Formula & Symmetry & Method & Result \\
\hline
Sc2V3O8 & P-1 & r2SCAN+U & shear elastic modulus 76 GPa; Young's modulus 202 GPa \\
MgTlLiNaSbSe4 & P63mc & r2SCAN+rVV10 & B_0 39 GPa \\